Calculated properties

1. Cs2SeCl6 (Fm-3m), neutral Se interstitial, 36-atom cell: r²SCAN maximum host-atom displacement 0.347 angstrom
2. TlBeBr3 (C2/m, #12), (001) slab, 5.4 Å film: HSE06 computed minimum direct energy gap 4.931 eV